First-principles data

According to optB88-vdW//rev-vdW-DF2, the reaction RhCp(CO)2* + H* → Rh(CO)2* + CpH* on Rh(211) (remark: the same calculation in rev-vdW-DF2 missed its lab check; a bond is so stretched that an adsorbate may be little more than its pieces; the saddle is only one stage's, and another may be higher; DFT didn't follow the whole path) has a transition-state energy relative to the separately adsorbed reactants of 0.89 eV.
According to optB88-vdW//rev-vdW-DF2, CH<sub>3</sub>CNCH<sub>3</sub>* + O* → CH<sub>3</sub>NCCH<sub>2</sub>* + OH* on Cu(111) (remark: the same calculation in rev-vdW-DF2 missed its lab check) has a transition-state energy relative to the separately adsorbed reactants of 0.72 eV.
According to RPBE//rev-vdW-DF2, BH<sub>3</sub>* + F* → BH<sub>2</sub>* + HF* on Mo(110) (7.1 F/nm² precoverage) (1.12 nm² cell) (remark: the layer rearranges into a higher form than its reference, and a lower one may exist) has a transition-state energy relative to the separately adsorbed reactants of 1.30 eV and a transition-state destabilization relative to the clean surface, both energies referenced to the gas (positive = less stable) of 0.97 eV.
According to rev-vdW-DF2, CH<sub>3</sub>CHC(C)O* + O* → CH<sub>2</sub>CHC(C)O* + OH* on Ru(10-15) (remark: this method missed its lab check) has a transition-state energy relative to the separately adsorbed reactants of 1.64 eV.
According to rev-vdW-DF2, the surface reaction CH(ads) + O(ads) → OH(ads) + C(ads) on Ir(111) (remark: this method missed its lab check) has a transition-state energy relative to the separately adsorbed reactants of 1.93 eV.
According to rev-vdW-DF2, CH<sub>3</sub>CHC* + O* → CH<sub>2</sub>CHC* + OH* on Co(0001) (remark: this method missed its lab check) has a transition-state energy relative to the separately adsorbed reactants of 1.03 eV.
At the optB88-vdW//rev-vdW-DF2 level, the reaction WCl<sub>2</sub>* + H* → WCl* + HCl* on Si-terminated tetragonal WSi<sub>2</sub>(112) (remark: the same calculation in rev-vdW-DF2 missed its lab check) shows a transition-state energy relative to the separately adsorbed reactants of 1.69 eV.
According to rev-vdW-DF2, the elementary step NH<sub>2</sub>(ads) + O(ads) → NH(ads) + OH(ads) on C54-TiSi<sub>2</sub>(111) with Si termination (remark: this method missed its lab check; the surface itself rearranges) has a transition-state energy relative to the separately adsorbed reactants of 0.86 eV.